First-principles data

crystal & symmetry & expt. & method & remark & ΔE$_f$ [eV/atom] \\
\hline
HgLi$_2$SiS$_2$Se$_2$ & Aem2, #39 & - & DFT (PBEsol) & - & -0.8 \\
In$_4$Cu$_4$Pd$_4$Ti$_2$ZrHf & I-42m, #121 & - & r2SCAN meta-GGA & - & -0.5 \\
CrN & P63/mmc & CrN (Fm-3m): formation enthalpy -117.2 kJ/mol (298 K) & r2SCAN meta-GGA & - & -0.5 \\
SbGaO$_3$ & Pm-3m, #221 & - & DFT-LDA & - & -1.4 \\
Zn$_2$LaSrSi$_2$ & C2/c, #15 & - & DFT (PBEsol) & - & -0.5 \\
Ba2PtPdGe4 & Amm2 & - & MACE-MPA-0 (machine-learned potential) & - & -0.6 \\
GaMnSbS & R3m, #160 & - & DFT (PBEsol) & not the ground state & -0.2 \\
TaTi$_2$MgO$_6$ & R3, #146 & - & DFT (PBEsol) & - & -2.8 \\
Ga5Sb3S & P63/mcm & - & r2SCAN meta-GGA & - & 0.1 \\
CdLi2SiTe4 & I-42m & - & DFT (PBEsol) & - & -0.5 \\
Hf2Fe2Zn & Immm & - & LAK & doubtful: it includes the strain energy of another functional's geometry & 0.2 \\
AuPd & Imma, #74 & - & MACE-MPA-0 (machine-learned potential) & - & -0.1 \\
Co$_4$NbSc$_3$ & P4/mmm, #123 & - & DFT (PBEsol) & - & -0.3 \\
NiCoFe$_2$ & P4/mmm, #123 & - & DFT (PBEsol) & - & 0.0 \\
CoFeNb$_2$Zr$_2$ & P42$_1$2, #90 & - & PET-OMat-S (machine-learned potential) & - & -0.1 \\
Ta$_2$Zr$_2$C$_3$ & C2/m, #12 & - & r2SCAN meta-GGA & - & -0.9 \\